Calculated properties

Within DFT (r2SCAN), zinc blende GaN with Yb on 16.7% of the cation sites (stress-free, one quasi-random Ga40Yb8N48 cell) (remark: not checked against measurements) is found to have an energy relative to the wurtzite phase of 42.9 meV per formula unit.

the reaction 1/2 [NiCl2]2(g) + 3/4 Si2H6(g) → NiSi(s) + 1/2 SiCl4(g) + 9/4 H2(g) was studied in rev-vdW-DF2 (remark: this method missed its lab check, putting depositions too far uphill), where its electronic reaction energy equals -3.76 eV, its reaction free energy with each gas at 1 bar (200 °C) equals -4.28 eV, its reaction free energy with each gas at 1 bar (300 °C) equals -4.37 eV and its reaction free energy with each gas at 1 bar (400 °C) equals -4.47 eV.

The band of the antisymmetric Si-O stretch of O bonded to two Si (one mode per cell) at the reacting site after the step O-H* + SiH2I2 → O-SiH2I* + HI on OH-terminated amorphous SiO2 (4.1 OH nm⁻²) (lateral cell size 1.5 nm²) was studied in rev-vdW-DF2 (remark: not checked against measurements; one small patch, and a learned potential made the glass; the product may have lower forms), where its infrared intensity (per cell, field normal to the surface) equals 130 km/mol.

the reaction InH3(g) → InH2(g) + H(g) was studied in CCSD(T)//ωB97X-D3(BJ) (remark: not checked against measurements), where its bond dissociation energy at 0 K equals 3.04 eV.

A Zn atom (bonded to 4 O; 3.03 Å from the defect) at interstitial H (charge +1; as a hydroxyl; nearest metals Zn at 2.3 Å, Zn at 2.4 Å, In at 2.4 Å, Zn at 2.4 Å and In at 2.8 Å) in amorphous indium zinc oxide with an atomic In:Zn ratio of 1:2 was studied in HSE06 on r2SCAN geometries (remark: such values missed their lab check; a learned potential made the glass; the sign means little, as η is near 1), where its quadrupole coupling C_Q of ⁶⁷Zn equals 23.4 MHz.

Within transition-state theory on r2SCAN+rVV10, HfCl4 adsorbed on a full inhibitor layer of benzenethiol (bound by PhSH + NH2* → C6H5S* + NH3; 3.4 per nm²), less one molecule per cell, on a-Si3N4 surface bearing 4.3 NH2 groups and 4.3 NH groups per nm² (lateral cell area: 1.16 nm²) (remark: not checked against measurements; one patch of a glass that a learned potential made; the slab has a lower form; with estimated vibrations) is found to have a Arrhenius activation energy of molecular desorption (250 °C) of 1.34 eV, a log10 of the prefactor of molecular desorption in s⁻¹ (250 °C) of 18.6, a log10 of the rate constant of molecular desorption in s⁻¹ (150 °C) of 2.6, a log10 of the rate constant of molecular desorption in s⁻¹ (250 °C) of 5.7 and a log10 of the rate constant of molecular desorption in s⁻¹ (350 °C) of 7.8.

the reaction Ru(acac)2(CO)* → Ru(acac)(CO)* + acac* on Ru(10-15) (acac: acetylacetonate) was studied in rev-vdW-DF2 (remark: this method puts whole depositions too far uphill), where its reaction energy (each species adsorbed separately) equals -0.91 eV.

Within RPBE//rev-vdW-DF2, the reaction CH3CCH2* → CH3CCH* + H* on Al-terminated θ-CuAl2(001) is found to have an activation barrier from the adsorbed reactant of 1.15 eV.

Within DD-RSH-CAM, a La atom occupying a Zn lattice site (La_Zn) in indium gallium zinc oxide (R3m, #160) (remark: a further charge may be stable; this method missed its lab check) is found to have a highest stable charge of 1 e and a lowest stable charge of 0.00 e.

Within HSE06 on r2SCAN geometries, an O atom (bonded to 3 In; 3.40 Å from the defect) at interstitial H (charge -1; as a hydroxyl; nearest metals Ga at 2.5 Å, Ga at 2.6 Å, In at 2.7 Å, In at 2.7 Å and In at 2.8 Å) in amorphous 2:1:1 indium-gallium-zinc oxide (remark: such values missed their lab check; a learned potential made the glass; metals trap two of the electrons, and in HSE06 such forms are almost never as stable as charge +1; includes a lasting rearrangement of the glass; the sign means little, as η is near 1) is found to have a quadrupole coupling C_Q of ¹⁷O of -3.33 MHz.

aqueous acid attack by H3O⁺ on cluster-modeled SiO2 (Si(OH)2F-OSiH3) with hydrolytic Si-O bond rupture (6 additional explicit H₂O, etchant at 1 mol L⁻¹, associative reaction path) was studied in r2SCAN-D4/SMD//B3LYP-D4 (remark: this method missed its lab check; in ωB97M-V/SMD it lies below a neighboring minimum, so is no barrier from that side; probably too high, as the hydronium must stay beside the bond), where its Gibbs energy of the second transition state relative to the separated reactants (H transfer, 25 °C) equals 47.8 kJ/mol and its Gibbs energy of the third transition state relative to the separated reactants (2 H transfers, 25 °C) equals 52.2 kJ/mol.

breakdown of AlH(CH3)2Cl already adsorbed on Al/Rh-terminated RhAl(110) into AlH(CH3)Cl* and CH3* was studied in optB88-vdW//rev-vdW-DF2 (remark: the same calculation in rev-vdW-DF2 missed its lab check; a bond is so stretched that an adsorbate may be little more than its pieces; only an estimate, as no saddle converged; the top lies below the separated reactants or products), where its activation barrier from the adsorbed reactant equals -0.01 eV.